DFT results

Hf2ZrTiN4 (C2/m), (010) surface, 6.3 Å film by LDA (remark: doubtful: it includes the strain energy of another functional's geometry) → surface energy 3.36 J/m²
Mo2Ru3Ni (Cm) by r²SCAN → volume 13.8 Å³ per atom
Nb6Mo6Pb2SiGe (R3, rhombohedral) by PBEsol → volume 16.6 Å³ per atom
TiNi2Al5 (100) (I4/mmm, tetragonal), 5.9 Å thick film by SG4 → work function 4.46 eV
Ga5Ge (010) (Cmmm, orthorhombic), 11.9 Å thick film by HSE06 → work function 4.34 eV
MgCu5 (R32, rhombohedral), neutral N interstitial (N(i)), in the magnesium-rich limit, using a cell of 24 atoms by N12 (remark: doubtful: it includes the strain energy of another functional's geometry) → defect formation energy 1.48 eV
L12 PuAl3, neutral Al monovacancy (V(Al)), calculated in a cell of 32 atoms by r²SCAN → density of states within about 0.4 eV of the Fermi level 0.840 states/eV per atom, net spin moment of the cell 0.000 μB, largest spin moment on one atom 5.277 μB
MnCo (Pm-3m) by r²SCAN → net moment 2.03 μB per atom
KZnP (P63/mmc), Se substituting for P, 1 in 8 by r²SCAN (remark: doubtful) → net spin moment of the cell 0.444 μB, largest spin moment on one atom 0.026 μB
TiNb (001) (P4/nmm, tetragonal), 12.8 Å thick film by r²SCAN → mean distance to the nearest neighbour 2.794 Å, distance between the film's outermost nuclei 11.19 Å, shortest distance between two atoms 2.768 Å
Na2TiTeO6 (11-20) (R-3, rhombohedral), 5.4 Å thick film by LDA → ionization potential 6.23 eV
BaSrIrBiO6 (P1, triclinic) by HSE06 → energy of formation -1.69 eV per atom